Simulation summary

* Zr₆RuIr [I4/mmm]: r²SCAN V_zz(Ru) -2.85 ×10²¹ V/m², EFG asymmetry parameter η at the Ru site 0.00, unsigned quadrupole coupling constant (QCC) of Ru 31.7 MHz, highest zero-field quadrupole resonance frequency of the Ru nuclei 9.52 MHz